Simulation summary

According to PBEsol, rhombohedral Sc4IrNi2 (space group R-3m, #166) has a heat of formation of -0.57 eV atom⁻¹.
According to mBEEF, the (001) surface plane of LiInSi2O6 pyroxene (10.1 Å thick film) has an EA of 4.12 eV.
According to r²SCAN, S substituting for Sb (site 3 of 3) in InAl5As3Sb3 (space group P3m1) (1 in 9) has a substitutional energy of -0.32 eV.
According to r²SCAN, neutral interstitial In (In_i) in trigonal La3RhPt2In3 (space group P31m, #157) (calculated in a cell of 27 atoms) (remark: doubtful: a label or description may not fit the structure that was computed) has a largest displacement of a host atom of 2.556 Å.
According to LDA, Hg substituting for Cd (next to 4 S) in CdZn3S3Se (space group P3m1) (1 in 8) has a substitutional energy of 0.79 eV.
According to r2SCAN+SOC, neutral interstitial N (N_i) in tetragonal Ba7Bi3O2 (space group I4/mmm, #139) (calculated in a cell of 24 atoms) has a density of states within about 0.4 eV of the Fermi energy of 0.330 states/eV per atom.
According to r²SCAN, the (001) surface plane of triclinic Ca2MnN3 (space group P-1, #2) (5.8 Å thick film) has a surface formation energy of 1.10 J m-2.
According to PBEsol, neutral Ti on the In site (TiIn) in cubic TiRuRhIn (space group F-43m, #216) (calculated in a cell of 32 atoms) has a density of states within about 0.4 eV of the Fermi energy of 0.434 states/eV per atom.
According to PBEsol, neutral Cu on the Zn site (CuZn) (site 3 of 4) in tetragonal Ru2CuZn9 (space group P4/mmm, #123) (calculated in a cell of 48 atoms) has a density of states within about 0.4 eV of the Fermi energy of 0.411 states/eV per atom.
At the LDA level, Ni substituting for Ir in IrPt3 (space group Pm-3m) (1 in 8) (remark: doubtful: it includes the strain energy of another functional's geometry) shows a substitutional energy of -0.41 eV.
According to DD-RSH-CAM, In on the Zr site (InZr) in rhombohedral Na2ZrTeO6 (space group R-3, #148) (1 out of 4) (remark: doubtful) has a cell spin magnetic moment of 0.500 μ_B and a maximum site-projected spin moment of 0.070 μ_B.
According to r2SCAN+rVV10, the (110) surface of Ti3WNi2 (space group P4/mmm) (8.7 Å film) has a surface formation energy of 2.50 J m-2.
According to r²SCAN, the (100) surface of Pt2Au (space group I4/mmm) (7.0 Å film) has a density of states within about 0.2 eV of the Fermi energy of 1.012 states/eV per atom.
At the PET-MAD-S 1.6 (machine-learned potential) level, Sc10HfZrAg8 (space group I4/mmm) shows a heat of formation of -0.21 eV atom⁻¹.
According to SOGGA, neutral Pd on the As site (PdAs) (8-fold site) in monoclinic Pd2As (space group Cc, #9) (36-atom supercell, As-rich conditions) (remark: doubtful: it includes the strain energy of another functional's geometry) has an energy of formation of 2.46 eV.
At the HSE12s level, orthorhombic ZrSi2 (space group Cmcm, #63) shows a calculated band-gap energy of 0.00 eV. In experiments on ZrSi2 (Cmcm), the band gap is 0 eV (metallic, no gap).
According to PBEsol, trigonal BaSr2TiAl2O9 (space group P-3m1, #164) has a heat of formation of -2.90 eV atom⁻¹.
According to PBEsol+DMFT, the (10-10) surface plane of hexagonal Fe2Mo (space group P6_3/mmc, #194) (8.0 Å thick film) has a largest paramagnetic-state d-shell local moment at long times of 1.898 μ_B, a maximum short-time (τ = 0) d-shell moment of 2.431 μ_B and a mass enhancement factor of 2.243.
According to r²SCAN, neutral Sb on the Ga site (SbGa) (site 1 of 3) in orthorhombic In3Ga3As4Sb2 (space group Pmm2, #25) (calculated in a cell of 24 atoms) has a mean radial displacement of the defect's first coordination shell (positive outward) of 0.240 Å and a largest displacement of a host atom of 0.248 Å.
According to r²SCAN, the (110) surface of Hf2ZrIrN (space group Cmcm) (12.4 Å film) has a surface formation energy of 2.22 J m-2.
At the HSE06 level, S on the Te site (STe) (site 1 of 3) in triclinic Cd3HgSeTe3 (space group P1, #1) (1 out of 12) shows a calculated largest E_g near the Fermi energy of 0.868 eV and a calculated energy gap between occupied and unoccupied states of 0.868 eV.
At the LDA level, a neutral Co vacancy in Co4InSe8 (space group F-43m) (26-atom cell, from the pure elements) (remark: doubtful: it includes the strain energy of another functional's geometry) shows an energy of formation of 2.05 eV.
According to r2SCAN+SOC, tetragonal CaAu2GaGe (space group P4/nmm, #129) has a heat of formation of -0.56 eV atom⁻¹.
According to PBEsol, cubic Mg6In2N (space group Fm-3m, #225) has an average volume per atom of 19.1 Å³ per atom.